Calculated properties

At the GGA-PBEsol level, neutral V_N in delta′-Ti₂N (30-atom cell) shows a mean outward shift of the defect site's first shell of neighbours of 0.022 Å and a largest shift of a host atom of 0.073 Å.
At the GGA-PBEsol level, a neutral Ni vacancy (next to 6 Fe and 6 Ni) in NiFe [Fmmm] (32-atom cell) shows a mean outward shift of the defect site's first shell of neighbours of -0.028 Å and a largest shift of a host atom of 0.068 Å.
According to rVV10, neutral V_Se (next to 1 Ge and 2 Sn) in orthorhombic Ge1 Se2 Sn1 [Pmc2₁] (32-atom cell) has a mean outward shift of the defect site's first shell of neighbours of -0.402 Å and a largest shift of a host atom of 0.430 Å.
At the GGA-PBEsol level, neutral Br_I (next to 2 Cs and 4 Rb) in tetragonal Br2 Cs3 I3 Rb2 [I4/mmm] (30-atom cell) shows a mean outward shift of the defect site's first shell of neighbours of -0.088 Å and a largest shift of a host atom of 0.172 Å.
At the PBE+D3(BJ) level, neutral V_Te (next to 3 Nb) in trigonal Nb1 Se2 Te2 W1 [P3m1] (24-atom cell) shows a mean outward shift of the defect site's first shell of neighbours of 0.166 Å and a largest shift of a host atom of 0.333 Å.
At the rVV10 level, a neutral Bi-on-Sb antisite in GeBiSbTe4 [R3m] (28-atom cell) shows a mean outward shift of the defect site's first shell of neighbours of 0.043 Å and a largest shift of a host atom of 0.098 Å.
At the r²SCAN level, neutral Ti_Cr in rhombohedral C2 Cr1 Ti1 [R3̄m] (28-atom cell) shows a mean outward shift of the defect site's first shell of neighbours of 0.040 Å and a largest shift of a host atom of 0.045 Å.
According to GGA-PBE, neutral V_Sn in orthorhombic Ge1 O4 Sn1 [Pnc2] (24-atom cell) has a mean outward shift of the defect site's first shell of neighbours of 0.029 Å and a largest shift of a host atom of 0.185 Å.
According to GGA-PBE, neutral Co_Ni in cubic Co1 Ni3 Si8 [Pm3̄m] (24-atom cell) has a mean outward shift of the defect site's first shell of neighbours of -0.028 Å and a largest shift of a host atom of 0.028 Å.
At the r²SCAN level, neutral V_Ga (site 6 of 6) in trigonal Ga6 N5 P1 [P3m1] (36-atom cell) shows a mean outward shift of the defect site's first shell of neighbours of 0.288 Å and a largest shift of a host atom of 0.297 Å.
According to GGA-PBEsol, neutral Mo_Ru in hexagonal Mo1 Ru1 [P6̄m2] (under +1.2% of biaxial strain in the (0001) plane, 36-atom cell) has a mean outward shift of the defect site's first shell of neighbours of 0.019 Å and a largest shift of a host atom of 0.022 Å.
At the GGA-PBE level, a neutral S-on-Te antisite (site 2 of 4) in Mg2Hg3STe4 [Cm] (30-atom cell) shows a mean outward shift of the defect site's first shell of neighbours of -0.218 Å and a largest shift of a host atom of 0.364 Å.
At the GGA-PBEsol level, a neutral Ti vacancy in tetragonal BaTiO3 [P4mm] (30-atom cell) shows a mean outward shift of the defect site's first shell of neighbours of 0.186 Å and a largest shift of a host atom of 0.262 Å.
At the DFT-LDA level, neutral V_Sn in zinc-blende SnC (32-atom cell) shows a mean outward shift of the defect site's first shell of neighbours of 0.180 Å and a largest shift of a host atom of 0.180 Å.
According to PBE+D3(BJ), a neutral Se vacancy (site 2 of 4) in SnPtS2Se2 [Pm] (24-atom cell) has a mean outward shift of the defect site's first shell of neighbours of -0.034 Å and a largest shift of a host atom of 0.690 Å.
According to r2SCAN+D3(BJ), neutral V_Hf in monoclinic Hf1 S2 Te1 [P2₁/m] (32-atom cell) has a mean outward shift of the defect site's first shell of neighbours of 0.080 Å and a largest shift of a host atom of 0.467 Å.